DFT results

MnIr2 [I4/mmm]
functional: r2SCAN
E_form: -0.28 eV atom⁻¹

Ag16Cd7PdGe8S32 [P1]
functional: r²SCANh
calculated bandgap: 1.02 eV

HgBe3Te4 [I-42m], (103) face
functional: r²SCAN+rVV10
surface energy per unit area: 0.60 J/m^2

FeCo2Pd6 [P-31m]
functional: r2SCAN
density ρ: 10.74 g/cm^3
energy relative to the most stable decomposition products: 47 meV per atom
cohesive energy: 4.35 eV atom⁻¹
electronic DOS g(EF): 0.70 per eV per atom

ordered Sn0.025Ge0.625Si0.35 [P-4], (120) face
functional: r2SCAN
remark: may be polar
surface energy per unit area: 1.33 J/m^2

Ag3PO4 [P-43n]
functional: r2SCAN
r2SCAN high-frequency relative permittivity: 4.10

Ba3GeI2 [C2/m], (10-1) face
functional: r2SCAN
surface energy per unit area: 0.29 J/m^2

BaBiMn3AlO7 [P31c]
functional: r²SCAN+U
E_form: -2.32 eV atom⁻¹

CdV2O4(OH)2 [Pnma], ion: Cu, by: interstitial, directions: 1
functional: a search for hops corrected in HSE06 (with a learned potential, which alone relaxed some or all structures)
remark: here with no correction for the supercell's size
HSE06 migration barrier of interstitial Cu along the lowest-energy path: 0.82 eV

Ca3GeSe2S2 [P3_1]
functional: G0W0 with spin-orbit coupling
calculated bandgap: 1.90 eV

W3PoTe12O48 [P-1]
functional: r²SCANh
calculated band gap with SOC: 2.73 eV
energy relative to the most stable decomposition products: 35 meV per atom

Sr3CaZrO6 [R-3c]
functional: r2SCAN
net magnetic moment μ: 0.00 μB per atom

BaTaF7 [Pa-3]
functional: HSE06
calculated bandgap: 8.11 eV

BiO(NO3) [P21/c]
functional: optB86b-vdW
net magnetic moment μ: 0.00 μB per atom

K3AlO3 [C2/m], (010) face
functional: r2SCAN
remark: perhaps lowered by a distortion
surface energy per unit area: 0.54 J/m^2

Pt3Ag3Ga [P-6m2]
functional: r2SCAN
density ρ: 13.73 g/cm^3
energy relative to the most stable decomposition products: 31 meV per atom
cohesive energy: 4.31 eV atom⁻¹
electronic DOS g(EF): 0.41 per eV per atom

Al6AsP5 [C2]
functional: r²SCAN+rVV10
density ρ: 2.60 g/cm^3
energy relative to the most stable decomposition products: 2 meV per atom
cohesive energy: 4.31 eV atom⁻¹

K2Ir3Sb3 [P6_3/mcm]
functional: r²SCAN+rVV10
volume: 30.7 Å³ per atom

Bi2MgS4 [C2/m]
functional: HSE06
calculated bandgap: 2.12 eV

KNbO2 [P6_3/mmc]
functional: r²SCANh
net magnetic moment μ: 0.00 μB per atom

Ba2Pt3Ge3 [P6_3/mcm]
functional: r²SCAN+rVV10
bulk modulus: 74 GPa

Ti8N11 [C2/m]
functional: r2SCAN
E_form: -1.49 eV atom⁻¹

GdGa15As16 [I-43m]
functional: r2SCAN
volume: 23.5 Å³ per atom

Hf2TaV3O14 [R-3], (10-11) face, on: anion, u: V 0
functional: r²SCAN+U with 0 eV on V
adsorption energy of atomic hydrogen on a surface anion: -0.19 eV